Calculated properties

At the r²SCAN level, an O vacancy with 2 N in place of 2 O beside it near the interface of amorphous Al$_2$O$_3$ on amorphous InGaZnO$_4$ (0.4 Å into the a-Al$_2$O$_3$ from interface 2) (remark: one site in one model; involves a charge at which two N have bonded as N2 or its anion; includes a wider rearrangement of the stack; an unsure charge correction; the same calculation in HSE06 missed its lab check) shows a transition level above valence band of amorphous InGaZnO4 (+6/+5) of 0.93 eV and a transition level above valence band of amorphous InGaZnO4 (+5/+3) of 1.27 eV.